Simulation summary

wurtzite GaN co-doped with Zn on 2.08% of cation sites and O on 2.08% of anion sites, stress-free, one quasi-random Ga47ZnN47O cell by DFT-LDA (remark: not checked against measurements) => electromechanical coupling coefficient k_t² 1.7 %
Li-In co-doped wurtzite ZnO with 4.17% Li and 4.17% In on the cation sites, stress-free, one quasi-random Zn44Li2In2O48 cell by DFT (PBEsol) (remark: not checked against measurements) => electromechanical coupling coefficient k_t² 8.1 %
wurtzite Al0.67Sc0.33N with Y on 4.17% of the cation sites, stress-free, one quasi-random Al30Sc16Y2N48 cell by r²SCAN+rVV10 (remark: this method missed its lab check) => electromechanical coupling coefficient k_t² 22.6 %
wurtzite Al0.67Sc0.33N co-doped with Be on 8.33% of cation sites and O on 8.33% of anion sites, stress-free, one quasi-random Al28Sc16Be4N44O4 cell by r²SCAN+rVV10 (remark: this method missed its lab check; functionals disagree widely) => electromechanical coupling coefficient k_t² 20.9 %
wurtzite Al0.67Sc0.33N doped with 16.7% La on the cation sites, (0001) film at +2% biaxial strain, one quasi-random Al24Sc16La8N48 cell by r2SCAN meta-GGA (remark: the same calculation in r2SCAN+rVV10 missed its lab check) => electromechanical coupling coefficient k_t² 16.6 %
wurtzite AlN with Li on 16.7% of the cation sites and P on 16.7% of the cation sites, stress-free, one quasi-random Al32Li8P8N48 cell by r2SCAN meta-GGA (remark: the same calculation in r2SCAN+rVV10 missed its lab check) => electromechanical coupling coefficient k_t² 8.0 %
wurtzite BeO doped with 50% Zn on the cation sites, stress-free, one quasi-random Be24Zn24O48 cell by DFT (PBEsol) (remark: not checked against measurements) => electromechanical coupling coefficient k_t² 4.5 %
wurtzite Al0.75Sc0.25N doped with 8.33% Ga on the cation sites, (0001) film at +1% biaxial strain, one quasi-random Al32Sc12Ga4N48 cell by r2SCAN meta-GGA (remark: the same calculation in r2SCAN+rVV10 missed its lab check) => electromechanical coupling coefficient k_t² 17.4 %